Computed values

When Ruddlesden–Popper V₂Sr₃O₇ in I4/mmm is calculated with r²SCAN+U (remark: the crystal is unstable), the energy released on reaction with ice is 1.72 eV per molecule.
When Sr₅P₈ in C2/m is calculated with DFT-r2SCAN, the energy released on reaction with ice is 1.33 eV per molecule and the mass of H₂O taken up from ice in the first step relative to the material's initial mass is 3.8 %.
When CaFe2O4-type La₂BaO₄ is calculated with DFT-r2SCAN, the energy released on reaction with ice is 0.95 eV per molecule and the mass of H₂O taken up from ice in the first step relative to the material's initial mass is 3.8 %.
We ran DFT-r2SCAN on Al₂Y₄O in I4/mmm (remark: the crystal is unstable) and found that its energy released on reaction with ice is 7.26 eV per molecule.